Calculated properties

Formula	Space group	System	Method	Result
tetragonal LuFeNO	P4/mmm, #123	(110) slab, slab thickness = 9.2 Å	vdW-DF	magnetic moment 1.0 μ_B/atom
triclinic In5AlAs6	P-1, #2	-	r²SCAN	density of states N(E) averaged over approximately E_F ± 0.4 eV 0.472 states/eV per atom